First-principles data

| compound | symmetry | theory | remark | enthalpy of mixing ΔH_mix from the R-3m end members Sc2Rh4ZnIn and Sc2Rh4ZnGe [meV per atom] |
|---|---|---|---|---|
| Sc4Rh8Zn2InGe | C2/m | LDA | doubtful: it includes the strain energy of another functional's geometry | -2.965 |